r2SCAN meta-GGA run on substitutional W at the Ir site of the Σ5 (310)[001] symmetric tilt grain boundary in CsCl-type IrAl, substituting for Ir 1.3 Å from the boundary plane, one solute atom per 0.85 nm² (remark: not checked against measurements) finished: segregation energy from a substitutional site in bulk IrAl (negative if bound) = 0.17 eV